DFT results

With PBEsol, we obtain for Cu2/H-Si(110), with one H on every top Si atom (adsorbed without reacting with the surface) (remark: the same calculation in r2SCAN+rVV10 missed its lab check; rests on an intact structure that is metastable against reacting with the surface) an energy of the heaped or upright form less the flat-lying form of 0.46 eV.
With PBEsol, we obtain for a 2-atom Cu cluster on TiN(111), with a full layer of O in the places of the next N (unreacted with the surface) (remark: the same calculation in r2SCAN+rVV10 missed its lab check; an idealized termination) an energy of the heaped or upright form less the flat-lying form of 0.21 eV.
Calculations on a 6-atom Pt cluster on bare MgO(100) (unreacted with the surface) with rev-vdW-DF2 (remark: the same calculation in r2SCAN+rVV10 missed its lab check; the flat form isn't level) yield an energy of the heaped or upright form less the flat-lying form of -2.06 eV.
Calculations on a supported Mn_5 cluster on a single layer of MoS2 (adsorbed without reacting with the surface) with rev-vdW-DF2 (remark: the same calculation in r2SCAN+rVV10 missed its lab check) yield an energy of the heaped or upright form less the flat-lying form of -0.91 eV.
Calculations on cobalt cluster containing 5 atoms, supported on iridium(111) (adsorbed without reacting with the surface) with RPBE (remark: the same calculation in r2SCAN+rVV10 missed its lab check) yield an energy of the heaped or upright form less the flat-lying form of 0.64 eV.
With PBEsol, we obtain for antimony cluster containing 5 atoms, supported on molybdenum(110) (adsorbed without reacting with the surface) (remark: the same calculation in r2SCAN+rVV10 missed its lab check; a much lower form may have been missed; a larger cell may hold a lower, longer shape) an energy of the heaped or upright form less the flat-lying form of 5.23 eV.
Calculations on a supported Ru_4 cluster on a single layer of MoSe2 (adsorbed without reacting with the surface) with PBEsol (remark: the same calculation in r2SCAN+rVV10 missed its lab check; the flat form isn't level) yield an energy of the heaped or upright form less the flat-lying form of -1.06 eV.
With HSE06+D3(BJ)//r2SCAN+rVV10, we obtain for the W cluster of 4 atoms on β-Si3N4(10-10) carrying 4.5 NH2/nm² and 4.5 NH/nm² (adsorbed without reacting with the surface) (remark: the same calculation in r2SCAN+rVV10 missed its lab check; rests on an intact structure that is metastable against reacting with the surface; the flat form isn't level) an energy of the heaped or upright form less the flat-lying form of -0.33 eV.
With RPBE, we obtain for titanium cluster containing 5 atoms, supported on tantalum(110) (adsorbed without reacting with the surface) (remark: the same calculation in r2SCAN+rVV10 missed its lab check) an energy of the heaped or upright form less the flat-lying form of 1.43 eV.
Calculations on an Ag cluster (n = 6) deposited on α-cristobalite SiO2(101) with 4.9 Q³ (single) silanols per nm² (adsorbed without reacting with the surface) with HSE06+D3(BJ)//r2SCAN+rVV10 (remark: the same calculation in r2SCAN+rVV10 missed its lab check; the flat form isn't level) yield an energy of the heaped or upright form less the flat-lying form of -0.05 eV.
Calculations on the Mo_n cluster (n = 4) adsorbed on a 1T-phase PtSe2 monolayer (adsorbed without reacting with the surface) with rev-vdW-DF2 (remark: the same calculation in r2SCAN+rVV10 missed its lab check; rests on an intact structure that is metastable against reacting with the surface; the heaped form may be barely stable, or a saddle; the flat form isn't level) yield an energy of the heaped or upright form less the flat-lying form of 0.02 eV.
With HSE06+D3(BJ)//r2SCAN+rVV10, we obtain for a supported Mo_2 cluster on a single layer of WS2 (adsorbed without reacting with the surface) (remark: the same calculation in r2SCAN+rVV10 missed its lab check) an energy of the heaped or upright form less the flat-lying form of 0.23 eV.
With rev-vdW-DF2, we obtain for a cluster of 2 Sb atoms on the bare monoclinic HfO2(-111) surface (adsorbed without reacting with the surface) (remark: the same calculation in r2SCAN+rVV10 missed its lab check; the heaped form may be barely stable, or a saddle) an energy of the heaped or upright form less the flat-lying form of 0.77 eV.
With r2SCAN+rVV10, we obtain for platinum cluster containing 2 atoms, supported on copper(111) (adsorbed without reacting with the surface) (remark: this method missed its lab check) an energy of the heaped or upright form less the flat-lying form of 2.73 eV.
With rev-vdW-DF2, we obtain for a supported W_2 cluster on a single layer of WSe2 (adsorbed without reacting with the surface) (remark: the same calculation in r2SCAN+rVV10 missed its lab check; rests on an intact structure that is metastable against reacting with the surface) an energy of the heaped or upright form less the flat-lying form of 0.11 eV.
With PBEsol, we obtain for a supported Bi_4 cluster on Ru(0001) with a quarter-monolayer (2×2) adlayer of hcp-site O (adsorbed without reacting with the surface) (remark: the same calculation in r2SCAN+rVV10 missed its lab check; a larger cell may hold a lower, longer shape) an energy of the heaped or upright form less the flat-lying form of 1.89 eV.
Calculations on a 5-atom aluminum cluster supported on hydroxylated α-Al2O3(0001) bearing 15.3 bridging OH per square nanometre (adsorbed without reacting with the surface) with rev-vdW-DF2 (remark: the same calculation in r2SCAN+rVV10 missed its lab check; may include a change of the surface itself; rests on an intact structure that is metastable against reacting with the surface) yield an energy of the heaped or upright form less the flat-lying form of -1.04 eV.
Calculations on rhenium cluster containing 5 atoms, supported on tungsten(110) (adsorbed without reacting with the surface) with PBEsol (remark: the same calculation in r2SCAN+rVV10 missed its lab check) yield an energy of the heaped or upright form less the flat-lying form of 1.10 eV.
With rev-vdW-DF2, we obtain for Pt_6/graphene (adsorbed without reacting with the surface) (remark: the same calculation in r2SCAN+rVV10 missed its lab check; the flat form isn't level) an energy of the heaped or upright form less the flat-lying form of -1.81 eV.
Calculations on a 3-atom Rh cluster on bare ZrN(100) (unreacted with the surface) with RPBE (remark: the same calculation in r2SCAN+rVV10 missed its lab check; the program warned about an electronic state) yield an energy of the heaped or upright form less the flat-lying form of 0.53 eV.
Calculations on Mn_4 cluster on the clean distorted cubic TaN(100) surface (adsorbed without reacting with the surface) with r2SCAN+rVV10 (remark: this method missed its lab check; rests on an intact structure that is metastable against reacting with the surface; the slab's magnetism may be an artefact; a soft, vacancy-free slab, unlike the real crystal) yield an energy of the heaped or upright form less the flat-lying form of 0.98 eV.
Calculations on Mo_6 on clean AlN(10-10) (adsorbed without reacting with the surface) with r2SCAN+rVV10 (remark: this method missed its lab check; a larger cell may hold a lower, longer shape; the flat form isn't level) yield an energy of the heaped or upright form less the flat-lying form of 0.89 eV.
Calculations on a 5-atom Ru cluster on the bare (001) surface of tetragonal, β-Mo2N-type W2N (adsorbed without reacting with the surface) with RPBE (remark: the same calculation in r2SCAN+rVV10 missed its lab check; a larger cell may hold a lower, longer shape; rests on an intact structure that is metastable against reacting with the surface; the surface is metastable, as it has a lower form) yield an energy of the heaped or upright form less the flat-lying form of 0.49 eV.
With PBEsol, we obtain for Ni_5/β-Mo2N(001) (bare surface) (adsorbed without reacting with the surface) (remark: the same calculation in r2SCAN+rVV10 missed its lab check; the flat form isn't level) an energy of the heaped or upright form less the flat-lying form of 0.69 eV.